Simulation summary

crystal & case & theory & remark & result \\
\hline
amorphous Ga-Zn mixed oxide with a molar Ga-to-Zn ratio of 1:1 & O atom (bonded to 2 Ga and 1 Zn; 3.16 Å from the defect) at an O vacancy holding one H (charge +1; as H on metal; the missing O was bonded to 2 Ga and 1 Zn; nearest metals Ga at 1.8 Å, Zn at 2.0 Å, Ga at 3.1 Å, Ga at 3.5 Å and Zn at 3.6 Å) & LAK on r2SCAN geometries & such values missed their lab check; a learned potential made the glass; the sign means little, as η is near 1 & C_Q(¹⁷O) -4.63 MHz \\
a-In–Ga–Zn–O with cation ratio In:Ga:Zn = 1:4:1 & H atom (of a hydroxyl; nearest O at 0.983 and 1.90 Å; its O has Ga at 2.03 Å (which has 5 O), Ga at 2.06 Å (5 O), In at 2.49 Å (5 O)) at interstitial H (charge -1; as a hydroxyl; nearest metals Ga at 2.4 Å, Ga at 2.5 Å, Ga at 2.6 Å, Ga at 3.0 Å and In at 3.1 Å) & HSE06 on r2SCAN geometries & such values missed their lab check, which had only other elements; a learned potential made the glass; metals trap two of the electrons, and in HSE06 such forms are almost never as stable as charge +1 & electric quadrupole coupling constant C_Q of the ²H nucleus 0.238 MHz; η$_{Q}$ 0.06 \\
Si$_{2}$N$_{2}$O & Si recoil, sinoite structure (c < b < a), 3 N and 1 O neighbours, 200-atom cell, 0 K, knock-on about 3° from [100], 59° from a bonded-neighbour direction, line of flight 1.5 Å from the N atom 0.9 Å ahead & r2SCAN molecular dynamics & - & max. KE of any other atom (E$_{PKA}$ = 11.9 eV) 2.4 eV; max. KE of any other atom (E$_{PKA}$ = 14.3 eV) 2.3 eV; max. KE of any other atom (E$_{PKA}$ = 17.2 eV) 2.2 eV; max. KE of any other atom (E$_{PKA}$ = 20.6 eV) 2.9 eV; max. KE of any other atom (E$_{PKA}$ = 24.8 eV) 4.2 eV; max. KE of any other atom (E$_{PKA}$ = 29.7 eV) 2.8 eV \\
acid hydrolysis of the B-O bond in B(OH)$_{2}$-OSi(OH)$_{3}$ (a borosilicate glass cluster model) with H$_{3}$O⁺ in aqueous solution & associative pathway, 6 additional explicit waters, etchant concentration 1 mol/L & LC-ωPBE-D3(BJ)/SMD//B3LYP-D4 & this method missed its lab check; the change with temperature is unreliable; probably too high, as the hydronium must stay beside the bond & lg(k/s⁻¹) per bond from Eyring theory at 80 °C and c(etchant) = 1 mol/L 3.3; lg(k/s⁻¹) per bond from Eyring theory at 160 °C and c(etchant) = 1 mol/L 3.1 \\